Calculated properties

Formula; Space group; Case; Method; Result
ThRhPd2; Cmcm; no spin; r2SCAN+rVV10; cell volume per atom 17.9 Å^3/atom
monoclinic Sc₆Si₁₀O₂₉; #5; -; r2SCAN; low-frequency dielectric constant 9.0